crystal  symmetry  case  functional  result
Ti2Sn  P63/mmc  -  PBEsol  DOS near E_F (about ±0.2 eV) 0.605 states/eV per atom
Al3GaInP5  Imm2  +1% biaxial strain parallel to (001), zero out-of-plane strain  PBEsol  ε(0) 11.8